Calculations on the reaction RuO4 → RuO3* + O* (with further changes of bonds, opening one of the surface's Si-Si bonds, with one of its O inserted into a bond of the surface) on H-passivated Si(100)-2×1 with each dimer atom bonded to one H (1.18 nm² cell, gas at 10 Pa) with transition-state theory on rev-vdW-DF2//r2SCAN+rVV10 (remark: this method missed its lab check on sticking probabilities; a higher saddle may lie on the way; a lower, reacted state exists; a spin crossing wasn't calculated; a structure isn't fully relaxed; an electron probably moves on adsorption; an unconfirmed saddle; other bonds change too; the path was followed in a higher electronic state; with estimated vibrations) yield a log10 of the net rate per site in s⁻¹ at 150 °C, ignoring competing reactions of 4.3, a log10 of the net rate per site in s⁻¹ at 250 °C, ignoring competing reactions of 4.3, a log10 of the net rate per site in s⁻¹ at 350 °C, ignoring competing reactions of 4.2 and a log10 of the net rate per site in s⁻¹ at 450 °C, ignoring competing reactions of 4.2.

Calculations on the reaction RuCp2 → C10H9Ru* + H* (by C-H scission, with the H going to the surface's N; RuCp2 = bis(cyclopentadienyl)ruthenium) at a full inhibitor layer of aniline (bound by aniline → C6H6N* + ½ H2; 4.5 per nm²) on bare TiN(100) (1.78 nm² cell, gas at 10 Pa) with transition-state theory on rev-vdW-DF2//r2SCAN+rVV10 (remark: not checked against measurements; from a constrained structure, not a true saddle; its electronic state is in doubt; the final products' energy is unknown; with estimated vibrations) yield a log10 of the net rate per site in s⁻¹ at 150 °C, ignoring competing reactions of -51.6, a log10 of the net rate per site in s⁻¹ at 250 °C, ignoring competing reactions of -41.7 and a log10 of the net rate per site in s⁻¹ at 350 °C, ignoring competing reactions of -34.9.

With transition-state theory on optB88-vdW//r2SCAN+rVV10, we obtain for the reaction C5H7O2* + H2 → Hacac + H* at a full inhibitor layer of acetylacetone (enol) (bound by Hacac + OH* → C5H7O2* + H2O; 2.8 per nm²) on wurtzite-type CoO(0001) surface with a bridging OH coverage of 5.7 nm⁻² (model of the native oxide of Co) (1.40 nm² cell, gas at 10 Pa) (remark: r2SCAN+rVV10 missed its lab check on layers' densities and losses; a higher saddle may lie on the way; this method nearly closes the oxide's gap) a log10 of the net rate per site in s⁻¹ at 150 °C, ignoring competing reactions of -13.1, a log10 of the net rate per site in s⁻¹ at 250 °C, ignoring competing reactions of -9.1, a log10 of the net rate per site in s⁻¹ at 350 °C, ignoring competing reactions of -6.6 and a log10 of the net rate per site in s⁻¹ at 450 °C, ignoring competing reactions of -5.1.

Calculations on the reaction Mo(NtBu)2(NMe2)2 → Mo(NtBu)2(NMe2)* + NMe2* (Mo(NtBu)2(NMe2)2 = bis(tert-butylimido)bis(dimethylamido)molybdenum) at a full inhibitor layer of acetylacetone (enol) (bound by Hacac → C5H7O2* + ½ H2; 2.7 per nm²) on clean (110) facet of W (1.48 nm² cell, gas at 10 Pa) with transition-state theory on optB88-vdW//r2SCAN+rVV10 (remark: not checked against measurements; from a constrained structure, not a true saddle; the final products' energy is unknown; with estimated vibrations) yield a log10 of the net rate per site in s⁻¹ at 150 °C, ignoring competing reactions of -42.5, a log10 of the net rate per site in s⁻¹ at 250 °C, ignoring competing reactions of -35.7 and a log10 of the net rate per site in s⁻¹ at 350 °C, ignoring competing reactions of -31.0.